r2SCAN gives NaNbSe2 (space group P63/mmc) an electric field gradient (EFG) Vzz at sodium nuclei of -0.74 ×10²¹ V/m², a sodium electric field gradient (EFG) asymmetry parameter of 0.00, an absolute value of eQV_zz/h at the sodium nucleus of 1.86 MHz, a highest-frequency Na NQR line of 0.928 MHz, an electric field gradient (EFG) Vzz at niobium nuclei of -3.99 ×10²¹ V/m² and a niobium electric field gradient (EFG) asymmetry parameter of 0.00.
r2SCAN predicts that Ba8AuGe2 (space group C2/m) has a mean atomic volume of 42.6 A^3/atom.